First-principles data

With r2SCAN with spin–orbit coupling, we obtain for electron carriers in monoclinic Bi4Te5Se (space group C2/m, #12) (remark: The undoped crystal's own electrons and holes change the coefficient by 10 μV/K or more up to 10²⁰ per cm³ at 300 K, up to 10²⁰ at 600 K and up to 10²¹ at 900 K, and the second set's often at heavier doping and lower temperature too. Those values hang on the overlap, and on giving electrons and holes the same relaxation time. r2SCAN can close a real gap. HSE06 gives these bands no gap) a Seebeck coefficient at 300 K (doping 1e+18 per cm³) of -15 μV/K, a Seebeck coefficient at 300 K (doping 1e+19 per cm³) of -16 μV/K, a Seebeck coefficient at 300 K (doping 1e+20 per cm³) of -19 μV/K and a Seebeck coefficient at 300 K (doping 1e+21 per cm³) of -29 μV/K.